Computed values

Formula, Space group, System, Functional, Remark, IP [eV]
(100)-oriented Sr4PbS5 surface, "I4/mmm, No. 139", d_slab = 6.3 Å, HISS, -, 4.23
Pt4S3Se5, -, sheet, DFT (PBEsol), doubtful, 5.75